PBE+D3(BJ) run on Sb4SeS2Te3 (P1, No. 1) finished: calculated band gap = 0.29 eV
PBE run on ordered TiSi0.5Ge0.5 (P21/m, No. 11) finished: density of states within about 0.4 eV of the Fermi level = 0.455 states/eV per atom
revPBE run on CoPdNi (P3m1), (11-20) surface, 3.9 Å film finished: net moment = 1.03 μB per atom
PBEsol run on ZrSnS4 (Imma, No. 74), (110) surface, 7.7 Å slab finished: ionization potential = 6.19 eV
r²SCAN+rVV10 run on Ni2CuSn (Ama2), (010) surface, 9.2 Å film finished: calculated band gap = 0.00 eV
PBEsol0 run on ordered Sn1.5Si1.5N4 (P-6, No. 174) finished: calculated widest gap near the Fermi level = 3.492 eV, calculated gap between filled and empty levels = 3.492 eV
LDA run on wurtzite InN (P63mc), neutral Cu interstitial, 36-atom cell, N-rich finished: defect formation energy = 2.61 eV
PBEsol+U run on BaSrHfTiO6 (Pmmm, No. 47) (remark: doubtful) finished: hole mass (harmonic mean over directions) = 1.368 m_e
PBE+D3(BJ) run on TiSnS4 (P3m1, No. 156), neutral V(Ti), periodic cell with 24 atoms finished: mean outward shift of the defect site's first shell of neighbours = -0.020 Å, largest shift of a host atom = 0.115 Å
LDA run on LiSrSb (Pnma), (010) surface, 9.5 Å film finished: mean distance to the nearest neighbour = 2.846 Å, distance between the film's outermost nuclei = 9.142 Å, shortest distance between two atoms = 2.680 Å
PBEsol run on PtNiCu2 (C2/m), (010) surface, 7.9 Å film finished: net moment = 0.12 μB per atom
PBE0@PBE run on SnZnSi2O6 (C2/c, No. 15), (001) surface, 5.1 Å slab finished: electron affinity = 1.97 eV